Simulation summary

Ga3Al5N7P in P3m1, #156, Er_Al defect (site 2 of 5), 1 of 15 replaced by PBEsol => cell parameter a 3.235 Å, cell parameter along the c axis 21.19 Å, average bond length at the dopant site (4 nearest neighbors) 2.230 Å, relative variation of the volume per atom 2.117 %
Y3NiIn5 in P-62m, #189, (10-10) surface, t_film = 6.4 Å by HSEsol => calculated E_gap 0.00 eV
NaC in Immm, (010) surface, 8.1 Å film by PBEsol => ionization energy 5.14 eV
Ta2VRu5 in Pbam, #55, v_V^{0} defect, supercell of 32 atoms by LDA => DOS within ~0.4 eV of EF 0.698 states/eV per atom